Calculated properties

## orthorhombic YSc2In2N5 (Imm2), +0.8% biaxial strain in the (001) plane
DFT-PBEsol results
length of lattice vector a: 3.305 Å
b: 4.685 Å
cell length c: 16.13 Å
density: 6.362 g/cm³
average nearest-neighbor distance: 2.274 Å
shortest center-to-vertex distance in the In coordination polyhedron: 2.298 Å

## SrNb2C2 (P2/m), +1% biaxial strain in the (010) plane
DFT-r2SCAN results
length of lattice vector a: 5.081 Å
b: 3.251 Å
cell length c: 5.861 Å
density: 5.535 g/cm³
average nearest-neighbor distance: 2.231 Å
shortest center-to-vertex distance in the C coordination polyhedron: 2.017 Å